Computed values

compound	symmetry	case	functional	remark	result
cubic IrInAs	F-43m, No. 216	-	DFT-LDA	-	N(E) within ~0.2 eV of EF 0.482 states/eV per atom; mean Fermi velocity ⟨vF⟩ 6.270 10⁵ m/s
tetragonal RuCoSnAl	P4mm, No. 99	-	DFT (PBE)	-	N(E) within ~0.2 eV of EF 0.364 states/eV per atom; spin polarisation in the vicinity of the Fermi level 4.08 %; largest single-site spin moment (m_max) 0.496 μ_B
trigonal MoReS₃Se	P3m1, No. 156	-3% biaxial strain in (0001), no Poisson relaxation	PBE+D3(BJ)	-	N(E) within ~0.2 eV of EF 0.271 states/eV per atom; energy difference ΔE with respect to the unstrained lattice 23.36 meV per atom; mean biaxial stress (tension positive) -7.995 GPa
tetragonal WGeSi	I4mm, No. 107	-	DFT-LDA	-	N(E) within ~0.2 eV of EF 0.188 states/eV per atom; mean Fermi velocity ⟨vF⟩ 4.715 10⁵ m/s
trigonal hafnium(IV) telluride	P-3m1, No. 164	-	DFT-LDA	-	N(E) within ~0.2 eV of EF 0.314 states/eV per atom; mean Fermi velocity ⟨vF⟩ 5.609 10⁵ m/s
tetragonal Pb₂RuSnO₆	P4/mmm, No. 123	-	DFT (PBE)	-	N(E) within ~0.2 eV of EF 0.379 states/eV per atom; spin polarisation in the vicinity of the Fermi level -1.29 %; largest single-site spin moment (m_max) 0.917 μ_B
trigonal MnVAsP	P3m1, No. 156	-	optB86b-vdW	-	N(E) within ~0.2 eV of EF 0.730 states/eV per atom; mean Fermi velocity ⟨vF⟩ 2.239 10⁵ m/s; spin polarisation in the vicinity of the Fermi level -2.39 %; largest single-site spin moment (m_max) 1.823 μ_B
tetragonal CoPtSi₄	P4/mmm, No. 123	-	LAK	-	N(E) within ~0.2 eV of EF 0.200 states/eV per atom
cubic HfCu₅	F-43m, No. 216	at p = 10 GPa	DFT (PBE)	-	N(E) within ~0.2 eV of EF 0.543 states/eV per atom
rhombohedral Rb₂BiPb₃	R-3m, No. 166	-	DFT (PBE)	doubtful	N(E) within ~0.2 eV of EF 0.512 states/eV per atom
TiVO4	I-4m2	-	DFT-LDA	-	N(E) within ~0.2 eV of EF 0.565 states/eV per atom; spin polarisation in the vicinity of the Fermi level 86.08 %; largest single-site spin moment (m_max) 0.833 μ_B
trigonal HfTiNb₂C₂N₂	P3m1, No. 156	+2% axial strain along [11-20] at fixed cross-section	MS2	-	N(E) within ~0.2 eV of EF 0.215 states/eV per atom